Computed values

compound	symmetry	theory	σ/τ at zero doping and T = 300 K [×10¹⁸ per Ω m s]	σ/τ at zero doping and T = 600 K [×10¹⁸ per Ω m s]	σ/τ at zero doping and T = 900 K [×10¹⁸ per Ω m s]
rock-salt PbSe	Fm-3m	HSE06 + SOC	0.078	0.81	2.5